## dizinc stannate in I4̄2m, No. 121
r2SCAN0 results
calculated E_gap: 3.8 eV